DFT results

With PBE, we obtain for LaIrSi3 (space group #107) a density of electronic states g(E) within roughly 0.2 eV on either side of the Fermi level of 0.327 states/eV per atom.

With LDA, we obtain for a 2D form of PtZnO2 (space group #129) (2L) (remark: doubtful: the result may have an error that comes from the set-up or the analysis) a conduction-band effective mass of 0.15 mₑ.

With LDA, we obtain for a neutral Al vacancy (site 1 of 3) in D023 ZrAl3 (space group I4/mmm) (40-atom cell, Al-rich) (remark: doubtful: it includes the strain energy of another functional's geometry) a defect formation enthalpy ΔHf of 2.15 eV.

With PBEsol, we obtain for a neutral H interstitial in rock-salt TaC (space group Fm-3m) (32-atom cell, Ta-rich) (remark: doubtful: it includes the strain energy of another functional's geometry) a defect formation enthalpy ΔHf of 1.71 eV.